crystal & space group & theory & volume-specific absorption cross-section σ_abs/V of a small sphere in H₂O (400–700 nm) [μm²/μm³] & volume-specific absorption cross-section σ_abs/V of a small sphere in H₂O (700–1350 nm) [μm²/μm³] \\
\hline
ScPtCuAl & F-43m & r²SCAN & 24 & 5.1 \\
SrPt₈P₂ & C2/m, No. 12 & r²SCAN & 17 & 4.6 \\
AgCu₂TiS₄ & I4̄2m, No. 121 & r²SCAN & 10 & 6.3 \\
NbCu3 & Pmmn & r²SCAN & 14 & 4.4 \\
Cm₂SiI₂ & P3̄m1, No. 164 & r2SCAN+rVV10 & 11 & 7.4 \\
Ag₃GaAl₃ & P6₃/m, No. 176 & r²SCAN & 7.8 & 1.8 \\
La3YIn & Cmcm & r²SCAN & 17 & 4.2 \\
Ba₂Ni₄InSn & P3̄m1, No. 164 & r²SCAN & 27 & 8.1 \\
Ir₄SnSi₃ & Pm, No. 6 & r²SCAN & 10 & 7.4 \\
Sr₂Cu₃Ga & Fmmm, No. 69 & r²SCAN & 29 & 6.4 \\
Ce₃B₂N₄ & Immm, No. 71 & r²SCAN & 17 & 9.7 \\
Pd₃Au₂Sn₈ & Cmmm, No. 65 & r²SCAN & 17 & 2.3 \\
ScNi6P4 & P-6m2 & r²SCAN & 15 & 6.9 \\
CaLa3As4 & Pm-3m & r2SCAN+rVV10 & 12 & 11 \\
AlB2-type ThNi₂ & - & r²SCAN & 13 & 3.8 \\
Ba₂PtIn₃ & Cm, No. 8 & r²SCAN & 19 & 6.0 \\
BaSr₂Ge₄ & Immm, No. 71 & r²SCAN & 11 & 11 \\
La₂Mo₂C₃ & C2/m, No. 12 & r²SCAN & 17 & 5.5 \\
SrNi2Ge2 & P4/nmm & r²SCAN & 30 & 5.5 \\
Hf₆BAs₂ & P6̄2m, No. 189 & r²SCAN & 14 & 3.3 \\
Y3GaS2 & Immm & r²SCAN & 22 & 8.0 \\
Ca₂Sn₃ & Cmce, No. 64 & r²SCAN & 13 & 4.0 \\
YPdPtAl & P6̄m2, No. 187 & r²SCAN & 26 & 4.7 \\
Au₂HfGa & I4/mmm, No. 139 & r²SCAN & 15 & 4.2 \\